Computed values

We ran HSE06 ΔSCF on r2SCAN+rVV10 geometries on a surface O atom (bonded to 2 Si, and to Hf of the adsorbate; 1.4 Å below the adsorbate-free surface's top heavy atom; one of 2 alike) beside intact adsorbed HfF4 on a-SiO2 with CH3 bonded to surface Si at 4.1 groups/nm² (coverage 0.69 per nm²) (remark: its lab check passed, but had no case like this; one small patch, and a learned potential made the glass) and found that its O 1s XPS binding energy referred to the vacuum level of the surface before adsorption and calibrated to a single measured peak is 537.61 eV and its O 1s chemical shift referenced to the substrate's own O 1s line is 0.33 eV.
When a surface O atom (bonded to 2 Hf, and to Hf of the adsorbate; 0.7 Å below the adsorbate-free surface's top heavy atom) beside the adsorbed product of the step O-H* + O-Hf(NMe2)3* → (O)2Hf(NMe2)2* + HNMe2 (earlier: Hf(NMe2)4 binds at O-H and loses NMe2 as HNMe2) on HfO2(-111) (monoclinic, hydroxylated, 2.3 terminal OH nm⁻² + 2.3 bridging OH nm⁻²) (coverage 0.76 per nm²) is calculated with PBEsol ΔSCF on r2SCAN+rVV10 geometries (remark: its lab check passed, but had no case like this; the product may have lower forms), the O 1s XPS binding energy referred to the vacuum level of the surface before adsorption and calibrated to a single measured peak is 534.95 eV and the O 1s chemical shift referenced to the substrate's own O 1s line is -0.40 eV.
When a surface O atom (bonded to 3 Ru, and to Al of the adsorbate; 0.2 Å above the adsorbate-free surface's top heavy atom) beside reacted AlHMe2 (split into CH4Al (on O and Ru) and CH3 (on Ru)) on Ru(0001), with a quarter layer of O in hcp hollows (2×2) (coverage 0.99 per nm²) is calculated with RPBE ΔSCF on r2SCAN+rVV10 geometries (remark: its lab check passed, but had no case like this; other products may be lower), the BE(O 1s) relative to the Fermi edge with single-line experimental calibration is 530.68 eV.
We ran RPBE ΔSCF on r2SCAN+rVV10 geometries on an O atom (bonded to C, and to Ir of the surface) of intact adsorbed HCOOH on uncovered (111) face of iridium (coverage 0.98 per nm²) and found that its BE(O 1s) relative to the Fermi edge with single-line experimental calibration is 532.16 eV.
When a surface O atom (bonded to 3 Al; 3.3 Å below the adsorbate-free surface's top heavy atom) beside intact adsorbed AlMe2(OiPr) on non-crystalline Al2O3 carrying 7.2 OH per nm² of surface (coverage 0.90 per nm²) is calculated with r2SCAN ΔSCF on r2SCAN+rVV10 geometries (remark: its lab check passed, but had no case like this; one small patch, and a learned potential made the glass; the surface is metastable, as it has a lower form; a bond of the surface opens), the O 1s XPS binding energy referred to the vacuum level of the surface before adsorption and calibrated to a single measured peak is 536.83 eV, the O 1s chemical shift referenced to the substrate's own O 1s line is 0.80 eV, the O 1s CLS in the initial-state approximation, relative to the substrate peak is 0.86 eV and the final-state component of the O 1s CLS (referenced to the substrate line) is -0.06 eV.
We ran HSE06 ΔSCF on r2SCAN+rVV10 geometries on an O atom (bonded to C, and to Zr of the surface; accepting an H bond from O) of intact adsorbed hexafluoroacetylacetone (enol) on bare monoclinic ZrO2(-111) (coverage 0.75 per nm²) (remark: its lab check passed, but had no case like this; at best metastable, as a reacted form is lower) and found that its O 1s XPS binding energy referred to the vacuum level of the surface before adsorption and calibrated to a single measured peak is 536.42 eV and its O 1s chemical shift referenced to the substrate's own O 1s line is 1.24 eV.
When an O atom (in C3H7O; bonded to C, and to Si of the surface) of reacted acetone (turned into C3H7O (with H from the slab, on Si)) on Si0.5Ge0.5(100)(2×1) surface with one hydrogen atom bonded to each end of every dimer (coverage 0.82 per nm²) is calculated with r2SCAN ΔSCF on r2SCAN+rVV10 geometries (remark: one random arrangement of the alloy; other products may be lower), the O 1s XPS binding energy referred to the vacuum level of the surface before adsorption and calibrated to a single measured peak is 536.10 eV.
When an O atom (in C5H9O2; bonded to C, and to Si of the surface; accepting an H bond from O) of reacted acetylacetone (enol) (turned into C5H9O2 (with H from the slab, on Si)) on H/Si(111) (1 ML, one H on each top Si) (coverage 0.87 per nm²) is calculated with PBEsol ΔSCF on r2SCAN+rVV10 geometries (remark: other products may be lower), the O 1s XPS binding energy referred to the vacuum level of the surface before adsorption and calibrated to a single measured peak is 536.46 eV.
When an O atom (bonded to 2 Ti at 2.12 to 2.32 Å and 2 Zr at 2.13 to 2.17 Å; 2.9 Å from the defect's centre; 1.6 Å into the orthorhombic Hf0.5Zr0.5O2 from the electrode's outer plane that the polarization points towards) at Al on Ti's site (in the electrode's outer plane that the polarization points towards) in a stack of orthorhombic Hf0.5Zr0.5O2 between TiN(111) electrodes is calculated with LAK ΔSCF on r2SCAN geometries (remark: atoms' shifts narrowly missed their lab check; one small model of the interface; includes a wider rearrangement of the stack; atoms move off their sites; the stack's own moments are left out; the oxide's binding energies are probably too high), the O 1s XPS peak position in binding energy (EF = 0, calibrated to one measured peak) is 530.90 eV.
When an O atom (bonded to C; one of 4 alike) of gaseous tetrakis(isocyanato)silane (Si(NCO)4) (isolated molecule) is calculated with RPBE ΔSCF on r2SCAN+rVV10 geometries, the O 1s core ionization energy (vacuum-level reference, calibrated using one measured peak) is 539.94 eV and the ΔEB(O 1s) relative to O bound to 2 H in H2O(g) is 0.04 eV.
When a surface O atom (bonded to 2 Si; 2.8 Å below the surface's top heavy atom; one of 5 alike) of amorphous Si2N2O with 1.7 NH2, 3.4 OH and 3.4 NH per nm² is calculated with PBEsol ΔSCF on r2SCAN+rVV10 geometries (remark: its lab check passed, but had no case like this; one small patch, and a learned potential made the glass; the surface is metastable, as it has a lower form), the O 1s core ionization energy (vacuum-level reference, calibrated using one measured peak) is 536.64 eV and the O 1s chemical shift referenced to the substrate's own O 1s line is 0.30 eV.
When an O atom (in CO2; bonded to C, and to Si of the surface) of reacted CO2 (turned into CH2NO2 (with NH2 from the slab, on Si)) on amorphous Si3N4 surface with 4.3 NH2 and 4.3 NH groups per nm² (coverage 0.86 per nm²) is calculated with r2SCAN ΔSCF on r2SCAN+rVV10 geometries (remark: its lab check passed, but had no case like this; one small patch, and a learned potential made the glass; the surface is metastable, as it has a lower form; other products may be lower), the O 1s XPS binding energy referred to the vacuum level of the surface before adsorption and calibrated to a single measured peak is 537.04 eV.
When a surface O atom (bonded to H and In, and to Al of the adsorbate; 0.4 Å above the adsorbate-free surface's top heavy atom) beside the adsorbed product of the step O-AlMeCl* + H2O → O-AlCl(OH)* + CH4 (earlier: AlMe2Cl monomer binds at O-H and loses Me as CH4) on amorphous InGaZnO4 with 6.9 OH per nm² (coverage 0.86 per nm²) is calculated with r2SCAN ΔSCF on r2SCAN+rVV10 geometries (remark: its lab check passed, but had no case like this; one small patch, and a learned potential made the glass; the surface is metastable, as it has a lower form; the product may have lower forms), the O 1s XPS binding energy referred to the vacuum level of the surface before adsorption and calibrated to a single measured peak is 537.84 eV, the O 1s chemical shift referenced to the substrate's own O 1s line is 3.29 eV, the O 1s CLS in the initial-state approximation, relative to the substrate peak is 1.58 eV and the final-state component of the O 1s CLS (referenced to the substrate line) is 1.71 eV.